Calculated properties

SevenNet-l3i5 (machine-learned potential) run on Hf2TaMoSi2 (Pmc21) finished: polycrystalline shear modulus in the Voigt-Reuss-Hill approximation = 63.18 GPa, polycrystalline Young's modulus (Hill) = 168.8 GPa, Poisson's ratio from the Hill-averaged bulk and shear moduli = 0.336, longitudinal wave speed cL in a polycrystal = 4.785 km s⁻¹, S-wave velocity of the polycrystalline material = 2.379 km s⁻¹, elastic Debye temperature θD = 308.5 K